Computed values

r2SCAN+U gives ZnMnO2 in I-42d a volume per atom of 13 A^3/atom.
r²SCAN predicts that Na6AgF12 in P-1 has a volume per atom of 13 A^3/atom.